First-principles data

pristine monoclinic HfO2(-111), surface Hf atom (bonded to 6 O, and to I of the adsorbate; 1.4 Å below the adsorbate-free surface's top heavy atom; one of 4 alike) beside intact adsorbed HfI4, adsorbed at a surface density of 0.76 × 10¹⁴ per cm²
functional: PBEsol ΔSCF on r²SCAN+rVV10 geometries
remark: its lab check passed, but had no case like this; its calibration, in a metal, may not carry over; less sure for a transition metal in a compound
EB(Hf 4f7/2) (adsorbate-free surface E_vac = 0, calibrated to one experimental line): 21.07 eV